Computed values

the reaction HCOOH* → HCO* + OH* on Ir(111) precovered with 3.1 acac per nm², 1.61 nm² cell, acac: acetylacetonate by harmonic transition-state theory on optB88-vdW//rev-vdW-DF2 (remark: the same calculation in rev-vdW-DF2 missed its lab check on clean surfaces' barriers; the layer has a lower arrangement that the search missed; counts from the reactant's rearranged layer; the top may be too high, as its layer is in a higher form than the reactant's; the search may have missed a lower arrangement of the layer; any barrier to entering the layer is left out) → log₁₀ of the reaction probability per gas-surface collision at 300 °C, without blocking by the layer -7.5